First-principles data

cesium thallium nickel fluoride CsTlNiF6 in F-43m by r2SCAN+U -> max. atomic moment 1.75 μ_B, J_s 0.00 T, energy by which FM order is favored over the best competing order -12.7 meV per magnetic atom
V-Fe-Co compound VFeCo2 in Fm-3m by DFT-r2SCAN -> calculated density 7.98 g/cc, cohesive energy per atom 4.85 eV atom⁻¹, DOS(E_F) 0.486 per eV per atom
Ac4Cu3IrO12 in P-1 by DFT-r2SCAN -> net magnetic moment μ 0.10 μ_B/atom
SiNBr in Pca21 by DFT-r2SCAN -> net magnetic moment μ 0.00 μ_B/atom